{"compound": "an adatom of Ni on free-standing monolayer MoS2 (2H) under 2% biaxial tension", "method": "dielectric-dependent range-separated hybrid r2SCAN", "thermodynamically stable charge state with the Fermi level at mid-gap [e]": 0.00, "most positive stable charge state [e]": 1, "most negative stable charge state [e]": 0.00}
{"compound": "nitrogen adatom on a single layer of WSi2N4 in vacuum, with no substrate", "method": "dielectric-dependent range-separated hybrid r2SCAN", "remark": "a charge is only barely stable", "thermodynamically stable charge state with the Fermi level at mid-gap [e]": -1, "most positive stable charge state [e]": 1, "most negative stable charge state [e]": -2}
{"compound": "N interstitial embedded within the layer of free-standing monolayer InSe", "method": "HSE06", "thermodynamically stable charge state with the Fermi level at mid-gap [e]": 0.00, "most positive stable charge state [e]": 1, "most negative stable charge state [e]": -1}
{"compound": "Te on Se's site beside a vacancy of Se across the layer in free-standing monolayer 2H-WSe2", "method": "rev-vdW-DF2", "thermodynamically stable charge state with the Fermi level at mid-gap [e]": 0.00}
{"compound": "Ti replacing one Mo atom in an isolated Janus MoSSe monolayer of 2H type", "method": "rev-vdW-DF2", "thermodynamically stable charge state with the Fermi level at mid-gap [e]": -1}
{"compound": "Se on S's site in free-standing monolayer PdS2 (pentagonal)", "method": "dielectric-dependent range-separated hybrid r2SCAN", "thermodynamically stable charge state with the Fermi level at mid-gap [e]": 0.00, "sole stable charge state [e]": 0.00}
{"compound": "N on Te's site beside N on Te's site in the same plane in free-standing monolayer 2H-MoTe2", "method": "HSE06", "thermodynamically stable charge state with the Fermi level at mid-gap [e]": 0.00, "most positive stable charge state [e]": 0.00, "most negative stable charge state [e]": -1}
{"compound": "Nb on W's site beside C on S's site in free-standing monolayer 2H-WS2", "method": "HSE06", "thermodynamically stable charge state with the Fermi level at mid-gap [e]": -1, "most positive stable charge state [e]": 0.00, "most negative stable charge state [e]": -1}
{"compound": "Ni adatom at the S surface of suspended single-layer Janus 2H-WSSe", "method": "dielectric-dependent range-separated hybrid r2SCAN", "thermodynamically stable charge state with the Fermi level at mid-gap [e]": 0.00, "most positive stable charge state [e]": 1, "most negative stable charge state [e]": 0.00}
{"compound": "S on Te's site in free-standing monolayer GaTe", "method": "dielectric-dependent range-separated hybrid r2SCAN", "thermodynamically stable charge state with the Fermi level at mid-gap [e]": 0.00, "sole stable charge state [e]": 0.00}
{"compound": "adsorbed N atom (N_ad) on free-standing monolayer 1T-ZrS2", "method": "rev-vdW-DF2", "remark": "a further charge may be stable", "thermodynamically stable charge state with the Fermi level at mid-gap [e]": 0.00}
{"compound": "Ta_Hf paired with an adjacent V_S in unsupported monolayer 1T-HfS2", "method": "HSE06", "remark": "a further charge may be stable", "thermodynamically stable charge state with the Fermi level at mid-gap [e]": 2, "most positive stable charge state [e]": 2, "most negative stable charge state [e]": 0.00}